First-principles data

Crystal & Case & Theory & Remark & Mean energy of the third-lowest Ti d level in the conduction band (above the valence band edge) [eV] & Bottom of the third-lowest Ti d level in the conduction band (above the valence band edge) [eV] & Top of the third-lowest Ti d level in the conduction band (above the valence band edge) [eV] & Filling of the third-lowest Ti d level in the conduction band [%] & Share on Ti of the third-lowest Ti d level in the conduction band [%] \\
\hline
SnO2 (P42/mnm) with Ti on 6.25% of the Sn sites (1.7×10²¹ cm⁻³) & periodic array of neutral dopants, at the undoped r2SCAN lattice, no spin-orbit coupling & r2SCAN meta-GGA & not checked against measurements & 5.27 & 4.78 & 5.92 & 0.0 & 39 \\